Crystal; Space group; Case; measured; Theory; Remark; Result
Sr2SiO4; P21/m; (110) surface, 7.7 Å film; -; r2SCAN+D3(BJ); -; electron affinity 0.72 eV
ordered ZnSe0.4Te0.6; Imm2, No. 44; Te_Se⁰ center, 30-atom cell, μ_i = μ_i(pure element); -; HSE06; doubtful: it includes the strain energy of another functional's geometry; formation energy 0.56 eV
ordered In0.4Ga0.6As0.2Sb0.8; Imm2, No. 44; -; -; r2SCAN; -; formation energy -0.24 eV per atom
TiMo3C2N2; P3m1; neutral Mo vacancy (site 1 of 3), 32-atom cell; -; HSE06; doubtful; net spin moment of the cell 2.781 μB
Co5Fe(1 1 0) surface; P4/mmm, No. 123; 3.5-Å-thick slab; -; PBEsol+SOC; -; work function 4.71 eV
Co3U; C2/m, No. 12; Ni_Co center (site 1 of 3), 1 out of 27; -; PBEsol; -; density of states within about 0.4 eV of the Fermi level 1.621 states/eV per atom
2H-chromium disulfide; -; V_Cr⁰ center, 24 atoms per supercell; -; r2SCAN+rVV10; doubtful; theoretical gap between filled and empty levels 0.033 eV
InPO4; I-4; (100) surface, 5.2 Å film; -; HSE12s; -; theoretical smallest direct gap 5.188 eV
calcite-type FeBO3; R-3c; neutral O vacancy, 40-atom cell; -; PBEsol; doubtful; "theoretical widest gap near the Fermi level 0.527 eV; theoretical gap between filled and empty levels 0.000 eV"
W2Pd3Pt3; C222; -; -; PBEsol; -; formation energy -0.19 eV per atom
Fr2PdH6; Fm-3m; (110) surface, 9.6 Å film; -; PET-MAD-S 1.6 (machine-learned potential); -; surface energy 0.17 J/m²
zinc-blende aluminum nitride; -; Ru_Al center, 6.25% Ru-doped; undoped AlN (zinc blende, F-43m): band gap 5.34 eV (indirect); r2SCAN; doubtful: the run may have ended in a false, metastable or unconverged electronic or spin state; "theoretical widest gap near the Fermi level 1.194 eV; theoretical gap between filled and empty levels 0.980 eV"